DFT results

1. surface reaction CH₂C(O)CHCCH(ads) → CH₂CCHCCH(ads) + O(ads) on IrAl(110) (Al/Ir termination, Al precoverage 11.7 nm⁻²), periodic surface cell of 1.02 square nanometres: optB88-vdW//rev-vdW-DF2 (remark: the same calculation in rev-vdW-DF2 missed its lab check on clean surfaces' barriers; the surface itself rearranges; an adsorbed state may be short-lived) reverse activation barrier from the separately adsorbed products 2.19 eV
2. the reaction CH3OH* → CH3O* + H* on Ir(111) precovered with 7.8 CO per nm², 1.03 nm² cell: RPBE//rev-vdW-DF2 (remark: the layer rearranges into a higher form than its reference, and a lower one may exist) reverse activation barrier from the separately adsorbed products 0.56 eV, energy of the transition state relative to the gas-phase reactant 1.56 eV, energy of the transition state less that on the clean surface, both relative to the gas 0.80 eV
3. CoCl₂* → CoCl* + Cl* on Si-precovered Co/Si-terminated CoSi(100) (13.7 Si/nm²), periodic surface cell of 1.17 square nanometres: r²SCAN+rVV10//rev-vdW-DF2 (remark: the same calculation in rev-vdW-DF2 missed its lab check on clean surfaces' barriers; the surface itself rearranges; the layer rearranges into a higher form than its reference, and a lower one may exist; the saddle has no imaginary mode on a rigid slab; the slab's lower magnetic state isn't used) reverse activation barrier from the separately adsorbed products 0.96 eV
4. the reaction WO2Cl2* + Si* → WO2Cl* + SiCl* on Si-terminated tetragonal WSi2(112) precovered with 12.9 O per nm², 1.24 nm² cell: rev-vdW-DF2 (remark: this method missed its lab check on clean surfaces' barriers; the surface itself rearranges; the layer rearranges into a higher form than its reference, and a lower one may exist; an adsorbed state may be short-lived; the barrier may be far too high, as the path may not begin at the reactant's lowest pose; may include a further rebuilding of the surface; only an estimate, as no saddle converged) reverse activation barrier from the separately adsorbed products 4.29 eV
5. Si₃H₈* → SiH₃SiH₂SiH₂* + H* step on RhSi(011) with Si termination, MnP prototype, axes b < a < c, and 8.8 Cl per nm² preadsorbed, periodic surface cell of 1.58 square nanometres: RPBE//rev-vdW-DF2 (remark: the barrier may be too low, as DFT didn't follow the whole path) reverse activation barrier from the separately adsorbed products 0.90 eV, energy of the transition state relative to the gas-phase reactant 1.01 eV
6. SiH₂I₂(ads) → SiH₂I(ads) + I(ads) on MoSi₂(112) (tetragonal, Si termination, Mo precoverage 19.4 nm⁻²), periodic surface cell of 1.24 square nanometres: rev-vdW-DF2 (remark: this method missed its lab check on clean surfaces' barriers; the surface itself rearranges; the layer rearranges into a lower form than its reference; an adsorbed state may be short-lived; the path may rise further; only an estimate, as no saddle converged; a reactant or product has no intact minimum; further bonds break past the saddle) reverse activation barrier from the separately adsorbed products 3.92 eV
7. the reaction NiCl2* → NiCl* + Cl* on Al/Ni-terminated NiAl(110) precovered with 5.3 C2H5 per nm², 0.94 nm² cell: optB88-vdW//rev-vdW-DF2 (remark: the same calculation in rev-vdW-DF2 missed its lab check on clean surfaces' barriers; an adsorbed state may be short-lived; the layer rearranges into a lower form than its reference; the layer has a lower arrangement that the search missed; the saddle has no imaginary mode on a rigid slab; counts from the reactant's rearranged layer; the top may be too high, as its layer is in a higher form than the reactant's) reverse activation barrier from the separately adsorbed products 1.14 eV
8. reaction (Cp)* → cyclo[CCHCHCHCH]* + H* on Ni-terminated δ-Ni2Si(100) (axes b < a < c) precovered with 15.3 Si per nm², periodic surface cell of 1.05 square nanometres: r²SCAN+rVV10//rev-vdW-DF2 (remark: the same calculation in rev-vdW-DF2 missed its lab check on clean surfaces' barriers; the barrier may be too high, as the path starts above the reactants' lowest state) reverse activation barrier from the separately adsorbed products 1.50 eV, energy of the transition state less that on the clean surface, both relative to the gas 1.44 eV
9. CH₃OH* dissociation to CH₃O* and H* on the Ru(0001) surface at a Cp precoverage of 1.9 nm⁻², periodic surface cell of 1.59 square nanometres: RPBE//rev-vdW-DF2 reverse activation barrier from the separately adsorbed products 1.00 eV
10. reaction SiH3CH3* → SiH2CH3* + H* on Si-terminated IrSi(011) (axes b < a < c) precovered with 8.9 CH3 per nm², periodic surface cell of 1.57 square nanometres: optB88-vdW//rev-vdW-DF2 (remark: the same calculation in rev-vdW-DF2 missed its lab check on clean surfaces' barriers; the layer has a lower arrangement that the search missed; counts from the reactant's rearranged layer; the top may be too high, as its layer is in a higher form than the reactant's) reverse activation barrier from the separately adsorbed products 2.84 eV, energy of the transition state relative to the gas-phase reactant 1.92 eV
11. the reaction SiH2I2* → SiH2I* + I* on Si-terminated TaSi2(10-12) precovered with 7.9 Br per nm², 1.53 nm² cell: r²SCAN+rVV10//rev-vdW-DF2 (remark: the same calculation in rev-vdW-DF2 missed its lab check on clean surfaces' barriers; the surface itself rearranges; the layer rearranges into a higher form than its reference, and a lower one may exist; an adsorbed state may be short-lived; the layer has a lower arrangement that the search missed; may include a further rebuilding of the surface; only an estimate, as no saddle converged) reverse activation barrier from the separately adsorbed products 2.17 eV
12. the reaction EtCpH* → (EtCp)* + H* on Si-terminated NiSi2(111) precovered with 13.0 Si per nm², 1.15 nm² cell, EtCpH: 1-ethylcyclopentadiene: rev-vdW-DF2 (remark: this method missed its lab check on clean surfaces' barriers; the surface itself rearranges; the layer rearranges into a higher form than its reference, and a lower one may exist; the barrier may be too high, as the path starts above the reactants' lowest state) reverse activation barrier from the separately adsorbed products 1.15 eV
13. the reaction AlH(CH3)2* → Al(CH3)2* + H* on Al-terminated γ-TiAl(110) precovered with 17.5 F per nm², 1.37 nm² cell: optB88-vdW//rev-vdW-DF2 (remark: the same calculation in rev-vdW-DF2 missed its lab check on clean surfaces' barriers; the surface itself rearranges; the layer has a lower arrangement that the search missed; the barrier may be too high, as the path starts above the reactants' lowest state; the layer rearranges into a higher form than its reference, and a lower one may exist; the search may have missed a lower arrangement of the layer; may include a further rebuilding of the surface) reverse activation barrier from the separately adsorbed products 1.88 eV
14. the reaction Al(CH3)3* → Al(CH3)2* + CH3* on Al-terminated RuAl(100) precovered with 3.1 (Cp) per nm², 1.61 nm² cell: r²SCAN+rVV10//rev-vdW-DF2 (remark: the same calculation in rev-vdW-DF2 missed its lab check on clean surfaces' barriers; an adsorbed state may be short-lived; the barrier may be far too high, as the path may not begin at the reactant's lowest pose) reverse activation barrier from the separately adsorbed products 1.62 eV
15. SiH₃Cl* → SiH₂Cl* + H* over RuSi(110) in the CsCl structure type, Ru/Si-terminated, carrying 3.1 PF₃/nm², periodic surface cell of 0.97 square nanometres: optB88-vdW//rev-vdW-DF2 (remark: the same calculation in rev-vdW-DF2 missed its lab check on clean surfaces' barriers) reverse activation barrier from the separately adsorbed products 0.45 eV, energy of the transition state relative to the gas-phase reactant -0.94 eV, energy of the transition state less that on the clean surface, both relative to the gas 0.22 eV
16. reaction OH* → H* + O* on Al/Rh-terminated RhAl(110) precovered with 5.9 Al(CH3) per nm², periodic surface cell of 1.01 square nanometres: RPBE//rev-vdW-DF2 (remark: an adsorbed state may be short-lived; the layer rearranges into a higher form than its reference, and a lower one may exist; only an estimate, as no saddle converged) reverse activation barrier from the separately adsorbed products 0.54 eV
17. HCOOH(ads) → COOH(ads) + H(ads) on Mo(321) at a Cl precoverage of 7.2 nm⁻², periodic surface cell of 1.11 square nanometres: optB88-vdW//rev-vdW-DF2 (remark: the same calculation in rev-vdW-DF2 missed its lab check on clean surfaces' barriers; the barrier may be too high, as the path starts above the reactants' lowest state) reverse activation barrier from the separately adsorbed products 1.11 eV, energy of the transition state less that on the clean surface, both relative to the gas 1.01 eV
18. reaction Al(CH3)* → Al* + CH3* on Al-terminated Al3Ti(110) precovered with 10.7 C per nm², periodic surface cell of 1.4 square nanometres: optB88-vdW//rev-vdW-DF2 (remark: the same calculation in rev-vdW-DF2 missed its lab check on clean surfaces' barriers; the surface itself rearranges; the layer rearranges into a lower form than its reference; the layer has a lower arrangement that the search missed; the saddle has no imaginary mode on a rigid slab; may include a further rebuilding of the surface) reverse activation barrier from the separately adsorbed products 0.59 eV
19. elementary step AlH(CH₃)₂* → Al(CH₃)₂* + H* on Al₃Sc(111) (Al/Sc termination, Br precoverage 8.6 nm⁻²), periodic surface cell of 1.16 square nanometres: r²SCAN+rVV10//rev-vdW-DF2 (remark: the same calculation in rev-vdW-DF2 missed its lab check on clean surfaces' barriers; the layer rearranges into a higher form than its reference, and a lower one may exist; an adsorbed state may be short-lived; the saddle has no imaginary mode on a rigid slab) reverse activation barrier from the separately adsorbed products 0.63 eV
20. the reaction H2O* → OH* + H* on Si-terminated PtSi(011) (axes b < a < c) precovered with 15.8 Si per nm², 1.58 nm² cell: RPBE//rev-vdW-DF2 (remark: the surface itself rearranges; the layer rearranges into a lower form than its reference; an adsorbed state may be short-lived; the search may have missed a lower arrangement of the layer) reverse activation barrier from the separately adsorbed products 1.70 eV
21. surface reaction Si₂H₆* → SiH₃SiH₂* + H* over Rh(211) in the presence of 1.7 adsorbed acac groups per nm², 1.78 nm² cell, acac: acetylacetonate: r²SCAN+rVV10//rev-vdW-DF2 (remark: the same calculation in rev-vdW-DF2 missed its lab check on clean surfaces' barriers; only an estimate, as no saddle converged; the slab's lower magnetic state isn't used) reverse activation barrier from the separately adsorbed products 4.16 eV, energy of the transition state relative to the gas-phase reactant 1.46 eV
22. reaction H2* → 2 H* on Al-terminated θ-CuAl2(001) precovered with 21.9 H per nm², periodic surface cell of 1.46 square nanometres: RPBE//rev-vdW-DF2 (remark: the surface itself rearranges; the layer rearranges into a higher form than its reference, and a lower one may exist) reverse activation barrier from the separately adsorbed products 0.69 eV, energy of the transition state relative to the gas-phase reactant 1.64 eV, energy of the transition state less that on the clean surface, both relative to the gas 0.89 eV
23. SiH₄* → SiH₃* + H* on Ni/Si-terminated NiSi(111) with 0.6 iPr-dad per nm², 1.54 nm² cell, iPr-dad: 1,4-diisopropyl-1,4-diazabutadiene: RPBE//rev-vdW-DF2 reverse activation barrier from the separately adsorbed products 1.48 eV, energy of the transition state relative to the gas-phase reactant 0.44 eV
24. fragmentation of adsorbed SiH₃CH₃ into adsorbed SiH₂CH₃ and one hydrogen adatom on the Si-terminated (111) face of C54 TiSi₂ precovered with titanium at an areal density of 17.6 atoms/nm², periodic surface cell of 1.36 square nanometres: rev-vdW-DF2 (remark: this method missed its lab check on clean surfaces' barriers; the program warned about an electronic state; an adsorbed state may be short-lived) reverse activation barrier from the separately adsorbed products 0.81 eV
25. SiH₂I₂* → SiHI₂* + H* on Mo₃Si(110), Si-terminated, 3.7 PF₃ nm⁻² precoverage, periodic surface cell of 1.35 square nanometres: RPBE//rev-vdW-DF2 (remark: the layer rearranges into a higher form than its reference, and a lower one may exist; an adsorbed state may be short-lived; the saddle is mainly another motion than the bond's breaking; the top lies below the separated reactants or products) reverse activation barrier from the separately adsorbed products 0.44 eV
26. reaction C2* → 2 C* on Al/Co-terminated CoAl(110) precovered with 14.3 Al per nm², periodic surface cell of 0.91 square nanometres: optB88-vdW//rev-vdW-DF2 (remark: the same calculation in rev-vdW-DF2 missed its lab check on clean surfaces' barriers; the surface itself rearranges; the barrier may be too high, as the path starts above the reactants' lowest state) reverse activation barrier from the separately adsorbed products 1.90 eV